crystal	symmetry	functional	theoretical band gap [eV]
monoclinic CaSb₂F₈	C2/m, No. 12	HSE06	5.8